Calculated properties

With r²SCAN, we obtain for Mo₇Ti in P4/mmm, #123 (remark: metallic, and in good metals electrons carry most of the heat) an electronic thermal conductivity by Wiedemann Franz at 300 K of 110 W/(m K), a bulk over shear modulus of 2.31, a longitudinal sound speed of 6.44 km/s, a transverse sound speed of 3.37 km/s, a mean sound speed of 3.77 km/s, a Debye temperature of 449 K and a minimum lattice thermal conductivity of 1.2 W/(m K). With r2SCAN+rVV10, we obtain for KAgZnS2 in Cmme a calculated least direct gap of 2.13 eV. With r2SCAN+rVV10, we obtain for Cs2CdBrCl3 in Immm an energy above hull of 28 meV/atom, a cohesive energy of 3.09 eV/atom and a density of 3.87 g/cm³. Calculations on natisite-type Li₂O₅SiTi with r2SCAN shifted to the HSE06 gap yield an onset of direct absorption at 1 per μm of 5.76 eV, a calculated onset above band gap of 0.51 eV, an onset of direct absorption at 10 per μm of 6.08 eV, a direct absorption at 589 nm of 0.00 per μm and an efficiency of an ideal solar cell 0.5 μm thick by direct absorption of 0.0 %. With HSE06, we obtain for C₁₆H₁₄N₂O₄ in P1̄, #2 a calculated band gap of 3.53 eV. With r²SCAN, we obtain for TlBa2Ca3Cu4O11 in Pmm2 a largest spin moment within a sphere of 0.32 μB. With r2SCAN+rVV10, we obtain for Fr₂PbTe₂ in Ibam, #72 a volume of 51.4 Å³/atom. With r²SCAN, we obtain for FeMoNiRh in I4̄m2, #119 a mean Bader charge (Mo) of 0.70 e, a mean Bader charge (Fe) of 0.32 e, a mean Bader charge (Ni) of -0.28 e and a mean Bader charge (Rh) of -0.75 e. Calculations on Ba₃IrO₉Tb₂ in P3̄m1, #164 with r²SCAN yield an electron density of states mass of 5.7 m_e, an effective density of conduction states at 300 K of 3.5e+20 per cm³, a distance to the next conduction band of its spin of 0.09 eV, a hole mass of 3.0 m_e, a hole density of states mass of 4.2 m_e and an effective density of valence states at 300 K of 2.1e+20 per cm³. Calculations on BPt₂ in P6₃/mmc, #194 with r²SCAN yield a unscreened plasma energy of free electrons of 5.96 eV, a least unscreened plasma energy over polarisations of 5.65 eV, a plasmonic quality −ε1/ε2 at 633 nm of 0.19, a sunlight absorbed by an opaque piece of 37 %, a daylight through a 10 nm film of 29 % and a mean interband ε2 from 800 to 2500 nm of 32. With r2SCAN+rVV10, we obtain for Br₈H₂KSb in P1̄, #2 a hole mass (at 8° from [1−11]) of 2.5 m_e, a hole mass (at 17° from [110]) of 3.8 m_e and a hole mass (at 4° from [011]) of 10 m_e. Calculations on Sc6PTe5 in C2/m with r²SCAN yield an elastic constant (C11) of 111 GPa, an elastic constant (C12) of 37.4 GPa, an elastic constant (C13) of 44.1 GPa, an elastic constant (C22) of 108 GPa, an elastic constant (C23) of 43.1 GPa and an elastic constant (C33) of 106 GPa. With r²SCAN, we obtain for As₄Ba₃H₂O₁₄ in C2/c, #15 an electron density of states mass of 0.52 m_e, an effective density of conduction states at 300 K of 9.3e+18 per cm³, a distance to the next conduction band of 0.60 eV, a hole mass of 31 m_e, a hole density of states mass of 18 m_e and an effective density of valence states at 300 K of 1.9e+21 per cm³. Calculations on NY₃Zn in Pnma, #62 with r²SCAN yield a states at the Fermi level of 0.10 per eV per atom. Calculations on Au₁₂CrPd₃ in P4/mmm, #123 with r²SCAN yield a net magnetic moment of 0.00 μB/atom. Calculations on F₆Na₂PbSn in R3, #146 with r²SCAN yield an electron mass (in the ab plane) of 0.71 m_e and an electron mass (along c) of 0.68 m_e. With r2SCAN+rVV10, we obtain for Tl2In2SnI6 in C2/m an electrons per atom (filled shells, Tl 6s) of 2.0, a band centre from the valence band top (filled shells, Tl 6s) of -4.66 eV, an electrons per atom (filled shells, Tl 6p) of 1.0, an electrons per atom (filled shells, In 5s) of 2.0, a band centre from the valence band top (filled shells, In 5s) of -2.83 eV and an electrons per atom (filled shells, In 5p) of 1.0. With r²SCAN, we obtain for Y2CuIn in Fm-3m a permittivity at 633 nm (ε1) of 0.90 and a permittivity at 633 nm (ε2) of 16. Calculations on MnRb₂Se₄Sn in Fddd, #70 with r2SCAN+rVV10 yield a mean Bader charge (Rb) of 0.83 e, a mean Bader charge (Mn) of 1.07 e, a mean Bader charge (Sn) of 1.18 e and a mean Bader charge (Se) of -0.98 e. With r2SCAN+U, we obtain for Ca2NiRhO6 in C2/m an elastic constant (C11) of 244 GPa, an elastic constant (C12) of 89.7 GPa, an elastic constant (C13) of 126 GPa, an elastic constant (C22) of 232 GPa, an elastic constant (C23) of 105 GPa and an elastic constant (C33) of 248 GPa. Calculations on CuF₂ in Pbca, #61 with r2SCAN+U yield an electrons per atom (filled shells, Cu 3d) of 9.1, a band centre from the valence band top (filled shells, Cu 3d) of -2.62 eV, an electrons per atom (filled shells, F 2p) of 5.7 and a band centre from the valence band top (filled shells, F 2p) of -2.92 eV. Calculations on NiPt5Ag2 in I4/mmm with r²SCAN yield a formation energy of -0.04 eV/atom. Calculations on Ag₂LaMg in Fm3̄m, #225 with r²SCAN yield a mean Bader basin volume (La) of 22.8 Å³, a mean Bader basin volume (Mg) of 9.3 Å³ and a mean Bader basin volume (Ag) of 31.2 Å³. With r²SCAN, we obtain for Rh₂SbSi in Pmn2₁, #31 an interband ε2 (3 eV) of 15 and an interband ε2 (5 eV) of 11.